Simulation summary

When neutral interstitial copper in cubic ordered Mg₀.₅Zn₀.₅Co₂S₄ (F4̄3m, no. 216) (relative to the pure elements, supercell of 28 atoms) is calculated with PBEsol, the ΔE_f is 1.51 eV.
When a neutral francium monovacancy in orthorhombic FrGaP (Immm, no. 71) (relative to the pure elements, supercell of 30 atoms) is calculated with BEEF-vdW (remark: doubtful: it includes the strain energy of another functional's geometry), the ΔE_f is 1.25 eV.
When a neutral lanthanum monovacancy in orthorhombic CaLaCuSSe₂ (Cmcm, no. 63) (relative to the pure elements, supercell of 36 atoms) is calculated with r²SCAN, the ΔE_f is 7.80 eV.
When a neutral molybdenum monovacancy in trigonal VMoC (P3m1, no. 156) (relative to the pure elements, supercell of 27 atoms) is calculated with r2SCAN+SOC, the ΔE_f is 3.49 eV.